crystal	symmetry	case	measured	method	result
lead dibromide	Pca2$_{1}$	(111)-oriented surface	-	r2SCAN+rVV10	surface formation energy 0.26 J/m2
Mg$_{2}$O$_{3}$Zn	P4/mmm	$\mathrm{H_{i}}$	-	r2SCAN, against HSE06's band edges	H⁺ interstitial formation energy at the top of the valence band (chemical potential from H$_{2}$ gas) -0.05 eV
lanthanum rhodate	Cmcm	-	LaRhO3 (Pnma): band gap = 1.35 eV, band gap = 1.6 eV; LaRhO3 (perovskite, Pnma): density = 7.866 g/cm³ (from unit-cell volume)	HSE06	calculated direct gap E$_{g}$^dir 2.55 eV; calculated SOC-corrected band gap 2.52 eV; theoretical density 7.91 g/cm3; energy above the convex hull of competing phases 71 meV/atom
NbSi$_{2}$Zr$_{2}$	C2/m	-	-	r2SCAN	calculated energy band gap 0.00 eV
GaO$_{3}$Rh	P6$_{3}$/mmc	(0001)-oriented surface	-	r2SCAN	surface formation energy 1.61 J/m2
BBe$_{6}$N$_{4}$O$_{4}$P	Pmn2$_{1}$	-	-	r2SCAN+rVV10	enthalpy of formation -2.12 eV per atom
Al$_{2}$BiTe$_{4}$	P4/nnc	-	-	r2SCAN+rVV10	theoretical density 5.50 g/cm3; energy above the convex hull of competing phases -26 meV/atom; atomisation energy per atom 3.33 eV per atom
O$_{11}$S$_{4}$	P2$_{1}$	-	-	r2SCAN	G-modulus 5 GPa; E 12 GPa
Co$_{2}$Ni$_{5}$	C2/c	-	-	r2SCAN	magnetic moment per atom 1.06 μB per atom
CaNi$_{3}$O$_{7}$	R-3	-	-	r2SCANh	enthalpy of formation -1.34 eV per atom
tritin tetroxide	P2$_{1}$/c	(100)-oriented surface	-	the study of adsorption in HSE06 (starting from r2SCAN+rVV10's structures)	E$_{ads}$ of CO (HSE06) -0.01 eV
IrOsY	R-3m	(01-15)-oriented surface	-	r2SCAN	surface formation energy 2.21 J/m2